YSc₂ZrSb₂ (100) in #107, 4.2-Å-thick slab; HSE12s; DOS near EF (about ±0.2 eV) 1.380 states/eV per atom
tetragonal perovskite SrHfO₃, W incorporated on the Hf sublattice, 1 out of 6; optB88-vdW (remark: doubtful: it includes the strain energy of another functional's geometry); substitution energy 5.96 eV
ordered ScCo₂Mg₀.₅Zn₀.₅ in #38; DFT-HSE06; formation energy 0.10 eV/atom
Y₂CN₂O₂ in #194, Si incorporated on the C sublattice, 1 out of 6; DFT-PBEsol; substitution energy 1.84 eV
RbInBiH in #156; vdW-DF-cx; calculated Eg 0.00 eV
ordered Mg₀.₂Cd₀.₈Se₀.₄Te₀.₆ in #8, neutral Cd vacancy (next to 3 Se and 1 Te), 30-atom host supercell; AM05 (remark: doubtful: the moment doesn't fit the electron count, so bands are partly filled on this k-mesh); total magnetization of the cell 0.683 Bohr magnetons; maximum site-projected spin moment 0.108 Bohr magnetons
Ir2Co3 in I4/mmm; DFT-PBEsol; C13 211.2 GPa; C33 362.9 GPa; C44 206.2 GPa; maximum site-projected spin moment 1.738 Bohr magnetons; Poisson's ratio (Voigt–Reuss–Hill average) 0.257; polycrystalline longitudinal elastic wave velocity vl 5.643 km/s
La₂Y₄Sn₃N₂ in #119; DFT-HSE06 (remark: doubtful: it includes the strain energy of another functional's geometry); formation energy -1.14 eV/atom
In2Al5Sb7 in I-4m2, neutral Sb-on-In antisite, 28-atom cell, from the pure elements; DFT-PBEsol; energy of formation 1.52 eV
Bi₅Sb₃S₁₂ in #6; r²SCAN+D3(BJ); cell volume per atom 24.8 Å3/atom
Tl4InBr5 in I4/m; DFT-HSE06; length of lattice vector a 10.66 Å; lattice parameter c 6.753 Å; calculated density 5.758 g cm⁻³; mean nearest-neighbor separation 3.363 Å; closest atom–atom distance 3.356 Å
Mg₃Sc₂SiO₈ in #8, Cu incorporated on the Mg sublattice (site 1 of 3), 1 out of 6; DFT-PBEsol; total magnetization of the cell 1 Bohr magnetons; maximum site-projected spin moment 0.597 Bohr magnetons
L21 GdAu₂In; DFT-HSE06; calculated Eg 0.00 eV
Mg₄Au₂In in #166; DFT-PBEsol; B0 63 GPa
Nb₄WGe₃ (100) in #140, 10.0-Å-thick slab; DFT-r2SCAN; surface energy γ 2.47 J/m²
Zr₃VN₄ in #221; DFT-r2SCAN (remark: not the ground state); reflectance at 589 nm 60.33 %; index of refraction at 589 nm 1.033; k at 589 nm 2.506; index of refraction at 193 nm 2.590; k at 193 nm 1.583
AgZn5 in P-62m, neutral Zn vacancy (next to 2 Ag and 10 Zn), 36-atom cell, Zn-rich; DFT-r2SCAN (remark: doubtful); energy of formation 0.27 eV
ZrTi2V6Mn3 in Immm; rev-vdW-DF2 (remark: doubtful: it includes the strain energy of another functional's geometry); formation energy -0.12 eV/atom
Hf4AlP in P4/mcc, Y substituting for Hf, 1 in 16; DFT-HSE06; substitution energy 0.87 eV
Sc₄SbS₂ in #11, B incorporated on the S sublattice, 1 out of 8; DFT-HSE06; DOS near EF (about ±0.4 eV) 0.415 states/eV per atom
Y₂Rh₃Sn₅ in #4; DFT-PBEsol; DOS near EF (about ±0.4 eV) 0.427 states/eV per atom
Ni₇In₃ (010) in #12, 5.7-Å-thick slab; DFT-PBEsol; DOS near EF (about ±0.2 eV) 1.188 states/eV per atom
Cs₂RbGaF₆ (110) in #225, 12.9-Å-thick slab; HISS; CBM depth below vacuum 1.30 eV
CaHOF (100) in #31, 10.6-Å-thick slab; HLE16; calculated Eg 5.70 eV
SrMoF6 in C2; vdW-DF-cx; net magnetic moment μ 0.25 Bohr magnetons per atom
CoCuAl₂ in #225, neutral Al-on-Co antisite, 32-atom host supercell; DFT-r2SCAN; mean outward relaxation of the nearest neighbours around the defect 0.113 Å; maximum displacement of a host atom from its unrelaxed position 0.113 Å
Ti₂TaNi₂Al₅ in #127; DFT-r2SCAN; length of lattice vector a 8.645 Å; lattice parameter c 3.924 Å
RuSn₂ in #140, Ca incorporated on the Sn sublattice, 1 out of 16; DFT-r2SCAN; length of lattice vector a 6.393 Å; lattice parameter c 5.833 Å; average distance from the dopant site to its 15 nearest neighbors 3.285 Å; atomic volume change ΔΩ/Ω0 1.431 %
CoCuAl (100) in #11, 15.4-Å-thick slab; r²SCAN+rVV10 (remark: doubtful: it includes the strain energy of another functional's geometry); surface energy γ 2.14 J/m²
Hf3ZrO2 in C2/m; DFT-r2SCAN; DOS near EF (about ±0.4 eV) 0.351 states/eV per atom; G_VRH 115.9 GPa; modulus of elasticity (Hill average) 285.8 GPa; mixing energy relative to Zr₂O and Hf₂O in the Pnnm structure 1.347 meV/atom; Poisson's ratio (Voigt–Reuss–Hill average) 0.233; polycrystalline longitudinal elastic wave velocity vl 5.303 km/s
IrNi₃CuAl₅ in #99, neutral Al-on-Ni antisite (next to 8 Al), 40-atom host supercell; HSE12s; DOS near EF (about ±0.4 eV) 0.196 states/eV per atom
Cu₃Ag₂Al₄ in #44; EAM (force field); cell volume per atom 15.3 Å3/atom